Simulation summary

We ran PBEsol ΔSCF on r2SCAN+rVV10 geometries on a surface Hf atom (bonded to 6 O, and to N of the adsorbate; 1.8 Å below the adsorbate-free surface's top heavy atom; one of 2 alike) beside the adsorbed product of the step O-H* + Sn(NMe2)4 → O-Sn(NMe2)3* + HNMe2 on HfO$_2$(-111) (monoclinic, hydroxylated, 2.3 terminal OH nm⁻² + 2.3 bridging OH nm⁻²) (coverage 0.76 per nm²) (remark: its lab check passed, but had no case like this; its calibration, in a metal, may not carry over; the product may have lower forms; less sure, as electrons probably drifted into a level that the hole pulls down; less sure for a transition metal in a compound) and found that its binding energy E$_b$ of the hafnium 4f7/2 level with respect to the vacuum level of the surface without adsorbates (calibrated to one measured line) is 21.02 eV.